Computed values

[HISS + one-dimensional multiphonon theory with HSE06 coupling] monoclinic HfO₂ [P2₁/c, no. 14], Si-for-Hf substitution complexed with a C-for-O substitution (SiHf–CO), oxygen site having 4 hafnium neighbours, mean distance 2.20 Å, excess of spin-up over spin-down worth 0 μB at charge +2 and 1 μB at charge +1, charge +2 relaxed to a metastable form (remark: it has rearranged away from the named sites; one charge is never the lowest (negative U); the host also self-traps holes; such values missed their lab check badly, and real capture can be far faster): direct multiphonon capture cross-section at 300 K (hole capture at charge +1) = 6.7e-23 cm²